Simulation summary

compound & symmetry & case & method & remark & result \\
\hline
AuGaSn & I4mm & - & RPBE & doubtful: it includes the strain energy of another functional's geometry & formation energy 0.0 eV per atom \\
Si11C & Cm & +4.5% shear strain between [010] and [001] & DFT (r2SCAN) & - & mean distance to the nearest neighbour 2.199 Å; shortest distance from Si to its first shell of neighbours 1.976 Å; longest distance from Si to its first shell of neighbours 2.443 Å \\
AlGe$_2$TaO$_6$ & Fm$\bar{3}$m, cubic & at 5 GPa & DFT (PBEsol) & - & volume 11 Å³ per atom \\
VW$_2$Ge$_3$Si$_3$ & Cm, monoclinic & - & PET-MAD-S 1.6 (machine-learned potential) & - & volume 14 Å³ per atom \\